DFT results

At the rigid-ion Morse (force field) level, post-perovskite MgGeO3 (biaxially strained by +2% in the (100) plane, cell otherwise fixed) shows an energy relative to the unstrained cell of 9.775 meV/atom and a mean in-plane stress, positive in tension of 7.859 GPa.